Computed values

Calculations on VMnP (P-62m) with DFT-r2SCAN yield a formation energy of -0.74 eV per atom.
With DFT-r2SCAN, we obtain for ScMg3Pd2 (Pmc21) a formation energy of -0.56 eV per atom.